Simulation summary

gaseous GaH2, name: gallium dihydride; G0W0@ωB97X-D3(BJ)//ωB97X-D3(BJ) (remark: not checked against measurements); binding energy of occupied level 1 (counted from the highest, with levels of like energy grouped): 8.0 eV; binding energy of occupied level 2 (counted from the highest, with levels of like energy grouped): 11.0 eV; binding energy of occupied level 3 (counted from the highest, with levels of like energy grouped): 11.6 eV; binding energy of occupied level 4 (counted from the highest, with levels of like energy grouped): 14.6 eV; binding energy of occupied level 5 (counted from the highest, with levels of like energy grouped): 15.4 eV; binding energy of occupied level 6 (counted from the highest, with levels of like energy grouped): 26.7 eV
gaseous SnMe3(NHMe), name: trimethyl(methylamido)tin; G0W0@ωB97X-D3(BJ)//ωB97X-D3(BJ); binding energy of occupied level 1 (counted from the highest, with levels of like energy grouped): 8.5 eV
gaseous HfO, name: hafnium monoxide; G0W0@ωB97X-D3(BJ)//ωB97X-D3(BJ) (remark: not checked against measurements); binding energy of occupied level 1 (counted from the highest, with levels of like energy grouped): 7.8 eV; binding energy of occupied level 2 (counted from the highest, with levels of like energy grouped): 11.6 eV; binding energy of occupied level 3 (counted from the highest, with levels of like energy grouped): 11.6 eV; binding energy of occupied level 4 (counted from the highest, with levels of like energy grouped): 26.7 eV
gaseous GeMe3(NiPr2), name: (diisopropylamino)trimethylgermane; G0W0@ωB97X-D3(BJ)//ωB97X-D3(BJ); binding energy of occupied level 1 (counted from the highest, with levels of like energy grouped): 7.7 eV; binding energy of occupied level 2 (counted from the highest, with levels of like energy grouped): 10.5 eV; binding energy of occupied level 3 (counted from the highest, with levels of like energy grouped): 11.6 eV; binding energy of occupied level 4 (counted from the highest, with levels of like energy grouped): 11.9 eV; binding energy of occupied level 5 (counted from the highest, with levels of like energy grouped): 12.4 eV; binding energy of occupied level 6 (counted from the highest, with levels of like energy grouped): 12.7 eV